K2SiO3 (Cmcm)
functional: r²SCAN
rigidity modulus: 25 GPa
Young's modulus of elasticity: 64 GPa

S$_4$Sc$_2$Sn (Cmcm)
functional: r²SCAN
E$_f$: -1.67 eV per atom

B$_3$Ga$_2$O$_9$Tl (C2/c)
functional: DD-r²SCANH with spin-orbit coupling
DD-r2SCANH minimum direct gap minus fundamental gap: 0.15 eV

C$_2$TaTi (R$\bar{3}$m)
functional: r²SCAN
K$_0$: 298 GPa

BeS$_2$Zn (Pmc2$_1$)
functional: r²SCAN
conduction-band density of states effective mass: 0.77 m0
hole density-of-states effective mass: 0.99 m0
smallest splitting between the lowest and next conduction bands near the conduction band minimum: 0.22 eV
lightest principal electron mass: 0.28 m0
electron effective mass in the heaviest direction: 0.74 m0
magnitude of the exchange splitting of the conduction band edge: 0.00 eV

Hf$_5$Ru$_3$ (P4/mmm)
functional: r²SCAN
D$_{calc}$: 13.78 g cm⁻³
formation energy with respect to competing phases: 45 meV/atom
cohesive energy per atom: 6.94 eV per atom
density of states at the Fermi energy: 0.61 per eV per atom

(10$\bar{1}$3) I$_2$Y surface (P$\bar{3}$m1)
functional: r²SCAN+rVV10
E$_{vac}$ − E$_F$: 3.69 eV

BiGe$_3$Th$_4$ (I4/mmm)
functional: r²SCAN+rVV10
D$_{calc}$: 9.52 g cm⁻³
formation energy with respect to competing phases: 46 meV/atom
cohesive energy per atom: 5.87 eV per atom
density of states at the Fermi energy: 0.36 per eV per atom

N$_6$ScTi$_5$ (C2/m)
functional: r²SCAN
E$_f$: -1.98 eV per atom

BiC$_6$Hf$_8$HgZn$_2$ (P2$_1$/m)
functional: r²SCAN
K$_0$: 146 GPa

(2 0 1) O$_9$Ti$_7$ surface (C2/m), on: cation
functional: r²SCAN+U
CO adsorption energy at a metal or metalloid cation site: -1.40 eV

(2 1 0) PdRaSi surface (P2$_1$3)
functional: GGA-PBEsol
specific surface energy: 0.89 J/m2

In$_2$Se$_5$Zn$_2$ (P3m1)
functional: r²SCAN+U+rVV10
volume per atom: 25.1 Å³ per atom

B$_3$BaNaO$_9$Tl$_2$ (R3)
functional: r²SCAN
rigidity modulus: 36 GPa
Young's modulus of elasticity: 96 GPa

Co2B (I4/mcm), (332) surface
functional: r²SCAN
specific surface energy: 2.77 J/m2

Hf8Zr12O37S (P1)
functional: r²SCANh
E$_f$: -3.62 eV per atom

ClGdO$_4$W (C2/m)
functional: r²SCAN
K$_0$: 75 GPa

B2 AlOs
functional: r²SCAN
D$_{calc}$: 13.40 g cm⁻³
formation energy with respect to competing phases: 30 meV/atom
cohesive energy per atom: 6.30 eV per atom
density of states at the Fermi energy: 0.62 per eV per atom
expt.: density = 13.288 g/cm³ (X-ray)

BO$_3$Sm (C2/c)
functional: r²SCAN
K$_0$: 119 GPa

(1 1 1) CeCoSn$_2$ surface (P2$_1$/m)
functional: r²SCAN
remark: on (111), N next to Ce and Sn, H to Ce and Co
adsorption energy ΔE$_{ads}$ of NH$_3$ dissociated into neighboring fragments, calculated with r2SCAN: -0.20 eV

AcGePb (Cmcm)
functional: r²SCAN
volume per atom: 31.1 Å³ per atom

2H-Ag
functional: r²SCAN+rVV10
rigidity modulus: 33 GPa
Young's modulus of elasticity: 89 GPa
expt.: Ag (fcc, Fm-3m): shear modulus = 30.3 GPa, Young's modulus = 76 GPa

(0 1 1) Co$_3$IrP$_2$Si$_2$ surface (P2$_1$), spin polarisation off
functional: r²SCAN
specific surface energy: 2.00 J/m2

CdMn3Te4 (P-43m)
functional: r²SCAN+rVV10
E$_f$: -0.53 eV per atom